r2SCAN ΔSCF on r2SCAN+rVV10 geometries gives an O atom (in HO3Ru; bonded to Ru) of reacted RuO4 (split into GeHO3Ru (with GeH from the slab, on Ge) and O (on Ge)) on Ge(100)-(2×1):H with H–Ge–Ge–H dimers (adsorbate coverage of 0.78 per nm²) (remark: not checked against measurements; other products may be lower) an O 1s CLS in the initial-state approximation, relative to O bonded to Ru in isolated RuO4 molecules of -0.79 eV.
r2SCAN ΔSCF on r2SCAN+rVV10 geometries predicts that a surface O atom (bonded to H and 3 La; donating an H bond to S; 0.7 Å below the adsorbate-free surface's top heavy atom) beside reacted H2S (split into SH (on La) and H (on O)) on hydroxylated hexagonal La2O3(0001) (10.0 OH/nm²) (adsorbate coverage of 0.83 per nm²) (remark: its lab check passed, but had no case like this; one of several forms of this termination; the surface is metastable, as it has a lower form; the substrate's O line converged slowly; other products may be lower) has an initial-state contribution to the substrate-referenced oxygen 1s binding-energy shift of 0.90 eV.